| compound | system | method | remark | result |
|---|---|---|---|---|
| Ge(111), with one H on each top Ge atom | etch step (*Ge)Si(OH)3 + HF(g) + H2O(g) → *GeH + H2O(g) + SiF(OH)3(g) (HF breaking the last Si-Ge back bond, with H2O as the proton's relay), 1.25 nm² cell | transition-state theory on RPBE//r2SCAN+rVV10 | r2SCAN+rVV10 missed its lab check on barriers | decadic logarithm of the barrier-crossing rate constant in s⁻¹ from the adsorbed state at 25 °C -10.8; decadic logarithm of the barrier-crossing rate constant in s⁻¹ from the adsorbed state at 250 °C -1.6; decadic logarithm of the barrier-crossing rate constant in s⁻¹ from the adsorbed state at 600 °C 3.2 |
| 4-atom Mg cluster on the Ti(0001) surface | lowest-lying isomer found, unreacted with the support | r2SCAN+rVV10 | this method missed its lab check; a larger cell may hold a lower, longer shape; the slab's magnetism may be an artefact | Eb = [n E_adatom/slab − E_cluster/slab − (n − 1) E_slab]/n -0.08 eV; energy required to detach a single atom from the cluster onto the bare surface as an isolated adatom -0.11 eV; per-atom energy with the bulk metal as zero -0.24 eV; per-atom atomisation energy of the adsorbed cluster into gas-phase atoms, leaving the clean slab 2.06 eV |